Computed values

Crystal & Case & Functional & Remark & Energy of the adsorbed products relative to the separated reactants [eV] & Reaction energy between isolated reactants and isolated products [eV] & Desorption energy of the gaseous by-product [eV] \\
\hline
amorphous SiO2 with 4.1 OH per nm² & reaction O-H* + SiH2(NEt2)2 → O-SiH(NEt2)2* + H2 (SiH2(NEt2)2 = bis(diethylamino)silane), 1.45 nm² cell & optB88-vdW//r2SCAN+rVV10 & not checked against measurements; one patch of a glass that a learned potential made; the slab has a lower form & -2.30 & -2.22 & 0.09 \\